| formula | symmetry | case | functional | computed lowest direct band-gap energy E_dir [eV] | measured |
|---|---|---|---|---|---|
| Cd3HgTe4 | R3m | P = 0.5 GPa | HSE12 | 1.225 | Cd0.75Hg0.25Te (alloy, F-43m): optical gap = 1.03 eV (film, electrodeposited, annealed at 300 C, optical absorption) |
| hexagonal cadmium(II) selenide | - | P = 0.5 GPa | HSE06 | 1.585 | CdSe (hexagonal, P63mc) at ambient pressure: band gap = 1.74 eV |
| Sr4AsBiO | I4mm | on the lattice of Sr4SbBiO | HSE06 | 1.596 | - |
| HfZrO4 | Pmn21 | - | HSE06 | 4.622 | - |
| Sr3La4O9 | R32 | - | PBEsol | 2.993 | - |
| MgHgZn2Te4 | P3m1 | ε_biax = -2% in the (0001) plane | TASK | 1.541 | - |
| TiRu2Ge | Fm-3m | - | HSE06 | 0.930 | - |
| InGa3P2As2 | R3m | shear strain of +2.25% between the [0001] and [1-100] directions | DD-r2SCANH | 1.054 | - |